Within r2SCAN molecular dynamics, the recoil ejection of HfF2 from the surface of fluorinated m-HfO2 (001) bearing 7.6 bridge-bonded F per nm² (kick along the outward normal to the group HfF2 as a whole with ligands that it shared with its neighbours, which has 4 Hf-O and 2 F-Hf bonds to the surface and whose Hf lies 1.13 Å below the highest atom, 1.06 nm² cell at 0 K) (remark: not checked against measurements; may be off, as the trajectory didn't conserve energy well; it passes close to another atom; the threshold for a recoil of one of its atoms alone could be quite different) is found to have a threshold recoil energy (at which the Hf leaves as HfF2O) of 15.2 eV.

Within r2SCAN meta-GGA, an O atom (bonded to 1 In, 1 Ga and 1 Zn; 2.65 Å from the defect) at interstitial H (charge +1; as a hydroxyl; nearest metals Zn at 2.3 Å, Ga at 2.6 Å, Ga at 2.7 Å, In at 2.9 Å and Zn at 2.9 Å) in amorphous oxide with a metal composition of In:Ga:Zn = 1:1:4 (remark: such values missed their lab check; a learned potential made the glass) is found to have a quadrupole coupling C_Q of ¹⁷O of 4.61 MHz and a field-gradient asymmetry η of 0.43.

Within LAK, HfAu3 in Pmmn (with the a axis shorter than b) (remark: not checked against measurements) is found to have a Fermi surface area summed over both spins of 21.8 Å⁻², a mean Fermi velocity of 6.68 ×10⁵ m/s and a density of states at the Fermi level of 0.388 states/(eV atom).

Within rev-vdW-DF2, a parallel bilayer of CdI2-type PbCl2 in AbC AbC stacking (sites lettered from the bottom, anions in capitals) (remark: not checked against measurements) is found to have an interlayer spacing between the facing atomic planes of 2.718 Å, an interlayer shear mode of rigid layers of 16.1 cm-1 and an interlayer breathing mode of rigid layers of 24.6 cm-1.